Relaxed structures from a DFT study of an O vacancy near the interface of GeO2 on Ge(001)

They can include metastable forms and reference structures, such as a clean host or a free molecule. Learned potentials proposed many of the starting structures, and made any amorphous part.

A periodic cell (Ge124H6O62, charge -2), relaxed in HSE06:
192
Lattice="11.3532 0 0 0 11.3532 0 0.4811 -0.3806 28.5721" pbc="T T T"
H 4.305 9.307 0.111
O 4.96 4.826 0.186
O 5.722 0.535 0.538
O 8.566 8.198 0.821
O 3.127 2.809 0.881
H 11.118 5.356 0.989
Ge 1.976 7.385 1.242
Ge 7.135 1.316 1.307
Ge 9.757 9.421 1.365
Ge 1.957 1.618 1.509
Ge 10.145 4.304 1.522
Ge 3.803 9.115 1.534
Ge 4.23 4.014 1.581
Ge 7.433 7.094 1.697
Ge 0.185 8.338 2.692
Ge 3.057 11.146 2.737
Ge 8.566 11.162 2.651
Ge 0.145 2.716 2.78
Ge 2.881 5.625 2.784
Ge 5.88 2.748 2.856
Ge 5.711 8.345 2.873
Ge 8.727 5.556 3.032
Ge 10.035 1.22 4.108
Ge 4.46 1.226 4.2
Ge 1.518 4.161 4.225
Ge 1.508 9.846 4.166
Ge 7.166 9.831 4.193
Ge 7.241 4.129 4.33
Ge 4.374 6.881 4.291
Ge 10.194 7.007 4.293
Ge 3.009 2.71 5.552
Ge 8.701 2.666 5.614
Ge 2.953 8.404 5.592
Ge 8.665 8.44 5.58
Ge 0.104 11.235 5.601
Ge 5.806 5.524 5.721
Ge 0.188 5.561 5.716
Ge 5.849 11.237 5.684
Ge 1.555 1.313 6.989
Ge 7.259 7.006 7.027
Ge 4.394 9.801 7.036
Ge 7.282 1.295 7.082
Ge 4.381 4.084 7.088
Ge 10.091 4.115 7.056
Ge 1.602 6.991 7.096
Ge 10.056 9.825 7.059
Ge 2.978 -0.097 8.409
Ge 8.674 5.583 8.425
Ge 8.69 -0.104 8.509
Ge 0.188 2.724 8.457
Ge 5.853 2.714 8.476
Ge 3.024 5.571 8.497
Ge 0.156 8.414 8.461
Ge 5.844 8.405 8.457
Ge 4.4 1.294 9.858
Ge 10.134 1.318 9.906
Ge 1.585 4.144 9.905
Ge 7.268 4.179 9.853
Ge 4.451 6.99 9.908
Ge 10.087 6.978 9.875
Ge 1.599 9.832 9.854
Ge 7.243 9.829 9.906
Ge 0.22 -0.116 11.29
Ge 5.793 -0.105 11.295
Ge 3.031 2.726 11.309
Ge 8.731 2.815 11.256
Ge 5.863 5.556 11.306
Ge 11.52 5.585 11.295
Ge 8.682 8.406 11.304
Ge 3.045 8.461 11.284
Ge 7.22 1.415 12.573
Ge 1.648 1.268 12.738
Ge 4.433 4.161 12.747
Ge 1.609 7.024 12.659
Ge 7.255 6.983 12.728
Ge 10.152 9.819 12.694
Ge 10.129 4.179 12.763
Ge 4.399 9.856 12.798
Ge 8.657 -0.005 13.876
Ge 0.253 2.715 14.099
Ge 5.871 2.737 14.142
Ge 2.985 5.617 14.1
Ge 0.261 8.411 14.142
Ge 5.815 8.388 14.149
Ge 8.714 5.639 14.164
Ge 3.029 -0.079 14.298
Ge 7.353 9.884 15.297
Ge 10.088 1.274 15.37
Ge 1.662 4.133 15.531
Ge 7.281 4.192 15.54
Ge 4.302 7.041 15.617
Ge 10.209 6.993 15.583
Ge 4.553 1.296 15.684
Ge 1.586 9.808 15.736
Ge 9.206 8.99 16.564
Ge 10.924 10.811 16.739
Ge 8.951 2.907 16.765
Ge 6.068 -0.216 16.893
Ge 11.37 5.281 16.903
Ge 5.674 5.477 16.866
Ge 3.388 3.072 16.965
O 10.097 4.121 17.296
Ge 2.982 8.415 17.273
O 4.548 4.29 17.564
H 6.949 0.599 17.838
O 6.453 6.441 18.157
O 8.423 8.879 18.172
O 8.411 2.195 18.307
H 0.584 5.62 18.265
O 10.849 0.207 18.371
Ge 4.745 9.726 18.375
O 2.601 2.494 18.45
O 2.12 7.443 18.568
O 4.032 11.091 19.25
O 10.69 7.544 19.28
O 6.845 4.014 19.643
Ge 9.226 8.447 19.647
O 5.562 8.744 19.635
Ge 6.42 7.229 19.701
O 1.136 9.743 19.655
Ge 8.295 3.031 19.819
Ge 0.971 8.012 19.762
Ge 11.131 10.815 19.907
Ge 2.709 2.933 20.129
O 9.767 3.895 20.109
O 3.934 4.154 20.339
O 7.996 7.512 20.439
O 9.763 9.878 20.501
O 1.237 3.717 20.6
Ge 5.575 4.463 20.774
Ge 4.075 0.17 20.923
O 5.672 6.206 20.935
O 11.604 0.698 21
O 2.994 1.523 21.114
O 8.075 1.949 21.168
O 5.683 0.713 21.321
Ge 11.016 3.847 21.316
O 1.176 7.596 21.44
O 3.69 10.075 21.804
O 10.858 5.406 22.023
Ge 6.614 1.939 22.125
O 5.939 3.551 22.215
O 10.688 2.697 22.576
Ge 11.315 1.075 22.676
Ge 11.7 6.733 22.728
Ge 4.524 9.32 23.157
O 10.193 -0.081 23.277
O 10.349 7.542 23.537
O 7.573 6.553 23.569
O 1.385 1.034 23.674
O 3.381 2.991 23.713
Ge 5.969 7.321 23.655
O 6.958 1.538 23.763
O 1.628 6.25 23.798
O 4.6 6.173 23.864
O 5.061 10.758 24.025
O 3.181 8.604 24.058
H 3.905 3.668 24.15
Ge 9.108 6.718 24.5
Ge 3.101 6.909 24.495
O 7.913 10.368 24.49
Ge 6.537 0.077 24.615
Ge 2.083 2.307 24.645
Ge 9.491 -0.278 24.871
O 0.858 3.518 24.869
O 9.872 5.197 24.938
O 5.956 8.216 25.183
H 9.416 1.023 25.642
O 10.29 9.791 25.701
Ge 11.044 4.297 25.893
O 8.636 7.551 25.969
O 2.765 1.614 26.091
O 2.99 6.54 26.188
O 6.375 0.598 26.264
O 1.541 10.389 26.376
Ge 7.019 7.953 26.523
O 10.207 2.993 26.715
O 0.53 7.796 26.693
Ge 11.501 9.468 26.882
Ge 2.607 0.198 27.09
O 0.586 5.157 27.111
O 6.332 6.577 27.317
Ge 1.632 6.576 27.351
O 4.13 10.731 27.361
O 6.864 9.418 27.462
Ge 5.867 10.874 27.536
O 8.036 4.327 27.692
Ge 9.281 3.194 28.206
O 8.538 1.625 28.529
Ge 6.895 5.4 28.491
O 10.913 9.815 28.487
O 1.787 0.626 28.559

A periodic cell (Ge248H12O125, charge +2), relaxed in HSE06:
385
Lattice="11.3532 11.3532 0 -11.3532 11.3532 0 0.4811 -0.3806 28.5721" pbc="T T T"
H 4.21 9.357 0.007
H -7.045 9.315 0.059
O -0.654 10.149 0.057
O 4.982 16.203 0.141
O -5.536 11.87 0.549
O 5.876 11.707 0.628
O -2.809 19.717 0.671
O -2.74 8.24 0.804
O -8.213 14.226 0.761
O 3.152 14.171 0.856
H -0.266 16.808 0.951
H -0.21 5.421 1.054
Ge 1.93 7.46 1.348
Ge -4.156 12.718 1.291
Ge 2.033 18.815 1.322
Ge -1.592 20.877 1.295
Ge -1.567 9.453 1.407
Ge 7.197 12.699 1.362
Ge -9.37 13.032 1.408
Ge -7.09 15.452 1.396
Ge -4.007 18.574 1.355
Ge -7.487 9.199 1.502
Ge 3.761 9.222 1.457
Ge 1.885 13.078 1.476
Ge 4.245 15.399 1.531
Ge -1.244 15.764 1.497
Ge -1.186 4.36 1.562
Ge -3.896 7.134 1.644
Ge 0.167 19.765 2.648
Ge 0.174 2.736 2.746
Ge 2.915 5.641 2.72
Ge 5.68 8.387 2.747
Ge -8.312 11.205 2.704
Ge -2.76 11.213 2.652
Ge 2.954 11.207 2.704
Ge 8.611 11.202 2.683
Ge 0.144 8.373 2.785
Ge 5.862 14.131 2.837
Ge -5.48 14.176 2.751
Ge 0.102 14.172 2.769
Ge 2.915 17.005 2.771
Ge -5.615 8.372 2.858
Ge -2.763 17.035 2.86
Ge -2.648 5.592 3.033
Ge 7.147 9.849 4.13
Ge -9.853 9.898 4.136
Ge -6.872 12.64 4.131
Ge -1.31 12.637 4.091
Ge 10.077 12.619 4.106
Ge 1.538 4.192 4.18
Ge 4.384 6.931 4.219
Ge -4.173 9.877 4.173
Ge 1.489 9.89 4.19
Ge 4.43 12.604 4.152
Ge -4.138 15.56 4.237
Ge 1.501 15.583 4.201
Ge -1.24 18.408 4.183
Ge -4.124 4.152 4.313
Ge -1.182 6.999 4.331
Ge 4.393 18.275 4.274
Ge -8.344 14.084 5.53
Ge 2.976 14.091 5.529
Ge -2.657 2.688 5.604
Ge -8.411 8.435 5.567
Ge 2.956 8.426 5.574
Ge -2.708 8.457 5.591
Ge 8.633 8.463 5.551
Ge 5.815 11.244 5.636
Ge -5.516 11.277 5.647
Ge 0.077 11.278 5.609
Ge -2.684 14.084 5.564
Ge 0.118 16.97 5.648
Ge 0.102 22.607 5.607
Ge 0.193 5.552 5.709
Ge -5.567 16.916 5.673
Ge 5.793 16.895 5.71
Ge -4.107 7.017 7.02
Ge -6.968 9.832 7.006
Ge 4.386 9.816 7.019
Ge 10.035 9.843 7.032
Ge -1.312 9.852 7.049
Ge 7.26 12.65 7.037
Ge -9.791 12.686 6.971
Ge -4.084 12.689 7.038
Ge 1.545 12.697 6.974
Ge -6.972 15.472 7.05
Ge -1.284 15.502 7.017
Ge -4.108 18.375 6.997
Ge 1.559 18.371 7.04
Ge -1.264 4.118 7.05
Ge 1.6 7.003 7.068
Ge 4.365 15.457 7.056
Ge -2.699 5.577 8.42
Ge -5.535 8.416 8.441
Ge 0.13 8.413 8.444
Ge 5.828 8.413 8.443
Ge -8.389 11.258 8.405
Ge 2.959 11.263 8.394
Ge 0.153 14.094 8.438
Ge 5.822 14.06 8.45
Ge -2.708 16.939 8.411
Ge 0.116 19.766 8.444
Ge 0.169 2.715 8.458
Ge 2.996 5.565 8.486
Ge 8.652 11.249 8.491
Ge -2.699 11.268 8.491
Ge -5.522 14.078 8.457
Ge 2.966 16.919 8.461
Ge -4.116 4.166 9.836
Ge -9.786 9.824 9.833
Ge 1.572 9.836 9.828
Ge 4.378 12.648 9.845
Ge -6.969 12.655 9.841
Ge -4.105 15.531 9.843
Ge -1.248 1.305 9.888
Ge 1.565 4.138 9.896
Ge -6.937 6.981 9.866
Ge -1.289 6.978 9.86
Ge 4.437 6.986 9.882
Ge -4.129 9.829 9.888
Ge 7.225 9.822 9.897
Ge -1.243 12.675 9.882
Ge 1.558 15.491 9.89
Ge -1.294 18.328 9.861
Ge 3.007 2.715 11.305
Ge -2.673 2.78 11.251
Ge 5.836 5.55 11.302
Ge 0.128 5.565 11.288
Ge -8.358 8.417 11.269
Ge -2.698 8.395 11.299
Ge 3.004 8.44 11.259
Ge 8.652 8.388 11.304
Ge -5.59 11.234 11.28
Ge 0.183 11.226 11.28
Ge 5.764 11.236 11.286
Ge 11.529 11.211 11.284
Ge -2.663 14.139 11.254
Ge 2.999 14.062 11.308
Ge 0.128 16.913 11.287
Ge 5.817 16.894 11.291
Ge 1.582 7.007 12.633
Ge -4.155 12.729 12.57
Ge 7.196 12.729 12.586
Ge 1.619 1.243 12.707
Ge 4.416 4.145 12.735
Ge -1.267 4.152 12.744
Ge -4.133 6.962 12.71
Ge 7.229 6.966 12.729
Ge -1.223 9.801 12.691
Ge 10.122 9.786 12.696
Ge 1.616 12.598 12.731
Ge 4.407 15.485 12.745
Ge 1.584 18.325 12.657
Ge -6.983 9.822 12.761
Ge 4.37 9.834 12.771
Ge -1.251 15.503 12.751
Ge -2.73 11.309 13.897
Ge 8.621 11.302 13.907
Ge 0.215 2.674 14.075
Ge 2.959 5.606 14.084
Ge -5.577 8.354 14.144
Ge 0.237 8.378 14.135
Ge 5.774 8.367 14.149
Ge -5.51 14.05 14.128
Ge 0.219 14.03 14.112
Ge 2.95 16.911 14.131
Ge 0.225 19.71 14.13
Ge -2.701 5.593 14.158
Ge 5.84 14.051 14.153
Ge -2.684 16.94 14.157
Ge -8.372 11.226 14.265
Ge 2.983 11.226 14.295
Ge -4.047 9.85 15.315
Ge 7.29 9.858 15.335
Ge -1.3 12.601 15.389
Ge 10.078 12.585 15.377
Ge 1.615 4.118 15.476
Ge -1.193 6.965 15.544
Ge -4.1 15.488 15.536
Ge 4.274 7.02 15.617
Ge -6.843 12.604 15.635
Ge 1.618 15.428 15.577
Ge 7.242 15.498 15.567
Ge -1.189 18.301 15.562
Ge 4.281 18.351 15.619
Ge 4.504 12.612 15.672
Ge 1.55 21.112 15.705
Ge 1.557 9.762 15.753
Ge -2.184 8.948 16.576
Ge 9.151 8.927 16.572
Ge 10.89 10.738 16.73
Ge -0.459 10.781 16.749
Ge -2.398 2.871 16.766
Ge 5.643 5.426 16.839
Ge -2.43 14.23 16.801
Ge 3.334 3.033 16.887
Ge -0.017 5.263 16.865
Ge -5.327 11.132 16.894
Ge 6.007 11.128 16.933
Ge -0.035 16.605 16.917
Ge 5.628 16.776 16.906
Ge 3.341 14.337 17.034
Ge 2.965 19.744 17.244
O -1.267 4.096 17.304
Ge 2.971 8.371 17.315
O -1.311 15.464 17.347
O 4.509 4.225 17.499
O 4.481 15.592 17.588
H -4.44 11.983 17.801
H 6.905 11.979 17.832
O 6.447 6.367 18.124
H 0.586 5.631 18.201
O -4.916 6.357 18.19
O -2.904 8.776 18.196
O 8.43 8.776 18.199
O 8.524 13.488 18.333
H 0.556 16.963 18.264
O 2.539 2.453 18.359
Ge -6.641 9.706 18.37
O 10.873 11.403 18.391
O -0.499 11.518 18.388
O -2.925 13.52 18.353
Ge 4.765 9.66 18.454
O 2.698 13.623 18.539
O 2.107 18.772 18.533
O 2.14 7.342 18.585
O -7.393 11.041 19.257
O -0.643 18.815 19.33
O -0.655 7.411 19.386
O 1.146 9.642 19.538
O -5.835 8.692 19.591
O 5.671 8.68 19.622
O 4.135 10.897 19.559
O 6.763 15.168 19.578
Ge 6.437 7.123 19.687
Ge -4.965 7.191 19.723
Ge -2.117 8.354 19.683
O -4.508 15.344 19.658
Ge -2.13 19.686 19.674
Ge 0.987 7.926 19.772
Ge 8.313 14.373 19.8
Ge 0.997 19.271 19.786
Ge -0.182 10.722 19.893
Ge -3.059 14.363 19.86
O 1.135 21.005 19.86
Ge 2.624 2.943 20.021
Ge 11.095 10.698 19.952
O -1.704 4.055 20.182
Ge 2.768 14.054 20.227
O -1.58 15.207 20.235
O 3.893 4.101 20.27
O 1.146 3.771 20.41
O 3.903 15.363 20.41
O -3.334 18.702 20.444
O -3.382 7.453 20.458
O -1.549 9.798 20.506
O 9.721 9.772 20.547
O 1.247 14.749 20.695
Ge 5.556 15.726 20.726
Ge -5.83 15.781 20.732
O -5.695 6.096 20.902
O 5.592 6.159 20.884
Ge -7.4 11.579 20.895
O 0.115 0.653 21.012
O 0.432 11.849 21.042
O -8.543 12.882 21.019
Ge 4.298 11.365 21.196
O -3.347 13.268 21.184
O 8.164 13.269 21.162
Ge -0.347 3.943 21.262
O -5.799 12.114 21.331
O 3.212 12.723 21.294
Ge -0.316 14.988 21.409
O 1.287 18.662 21.398
O 1.254 7.657 21.487
O 5.86 11.901 21.766
O -7.847 10.252 21.918
O -0.384 5.454 22.078
Ge -4.815 13.303 22.121
O 4.136 9.897 22.221
Ge 6.761 13.328 22.173
O -5.5 14.915 22.216
O 6.006 14.883 22.203
O -0.321 16.457 22.318
Ge -0.157 1.132 22.641
O -0.606 2.798 22.55
O -5.685 8.395 22.554
O -0.725 13.776 22.592
Ge 0.101 12.249 22.702
Ge 0.485 17.912 22.749
Ge 0.445 6.785 22.771
Ge -6.907 9.509 23.17
O 9.942 11.46 23.307
O -0.834 10.982 23.399
O -0.94 18.753 23.449
O 3.233 2.835 23.515
O -3.65 6.409 23.637
Ge -5.231 7.171 23.737
O -0.883 7.547 23.65
O 1.547 12.426 23.661
O 3.494 14.433 23.698
O 1.761 6.318 23.841
Ge 4.65 9.46 23.809
O -4.44 12.949 23.765
O 1.095 1.002 23.854
H 3.871 3.454 23.878
O 7.198 13.088 23.867
H 3.87 15.256 24.027
O -3.646 17.412 23.971
O 4.672 17.509 23.973
O 1.718 17.649 23.95
O -8.098 8.652 24.11
O -6.268 10.813 24.131
O 4.654 6.044 24.181
O 6.159 8.377 24.445
O -3.355 10.427 24.424
Ge 2.044 2.255 24.637
Ge -2.134 6.676 24.558
O 3.407 8.556 24.556
O 5.163 10.917 24.601
Ge -4.742 11.463 24.611
Ge 2.166 13.763 24.59
Ge -2.058 18.011 24.568
Ge 3.212 18.334 24.576
Ge 6.224 6.436 24.806
Ge 3.134 6.82 24.754
O 0.909 14.945 24.825
O 7.933 10.62 24.916
Ge -1.775 11.073 24.875
Ge 6.57 11.895 24.893
O -1.371 5.163 24.999
Ge 9.758 11.26 25.011
O 1.046 3.614 25.058
O -5.261 8.229 25.136
H -1.827 12.475 25.447
O -1.257 16.789 25.461
Ge 7.376 9.053 25.643
O 10.503 9.844 25.617
O 8.641 7.908 25.688
H 9.694 12.5 25.875
Ge -0.219 4.323 26.008
O -2.62 7.532 26.005
O -1.181 9.895 26.003
O -8.486 12.874 25.982
O 2.826 13.113 26.069
Ge -0.038 15.684 26.07
O -4.821 11.959 26.279
O 3.128 18.132 26.305
O 3.011 6.41 26.426
O -9.627 10.24 26.425
O 1.529 10.545 26.352
O 6.337 6.34 26.528
Ge -4.244 7.96 26.512
O 6.409 12.37 26.533
O 0.727 7.916 26.672
O -1.052 2.993 26.798
O -0.933 14.385 26.817
Ge 0.212 9.553 26.948
Ge 0.26 20.823 26.932
O 6.53 9.561 27.046
O 0.508 19.11 26.953
Ge -8.626 11.517 27.052
Ge 2.527 11.752 27.094
O -4.971 6.567 27.247
O 1.015 16.447 27.231
O 0.525 5.273 27.273
O -7.099 10.754 27.381
Ge 1.611 6.647 27.513
O -4.423 9.395 27.482
Ge -5.362 10.885 27.528
O 4.067 10.998 27.503
O -3.331 15.61 27.537
Ge 1.808 18.011 27.47
Ge 5.784 11.108 27.6
O -3.276 4.319 27.69
Ge -4.505 16.809 28.046
Ge -2.044 14.578 28.179
Ge -2.033 3.217 28.258
Ge -4.428 5.414 28.445
O -0.5 21.331 28.413
O -9.515 11.994 28.469
O 1.652 12.192 28.518
O -2.743 12.994 28.504
O 5.398 4.584 28.55
O 8.574 12.993 28.56
